Compound & Symmetry & Case & Functional & Result \\
\hline
CrMn$_3$Co$_4$S$_8$ & P$\bar{4}$ & - & r²SCANh & volume 20 Å³ per atom \\
double perovskite WCaSr$_2$O$_6$ & P2$_1$/c & (001) slab & r²SCAN+rVV10 & surface energy 1.3 J/m² \\
Zr$_6$CO$_2$ & P$\bar{3}$1m & (10$\bar{1}$0) slab & r2SCAN & surface energy 1.7 J/m² \\
Ra$_2$Ba$_2$O$_7$ & C2/m & - & r²SCAN+rVV10 & shear modulus 38 GPa; Young's modulus 97 GPa \\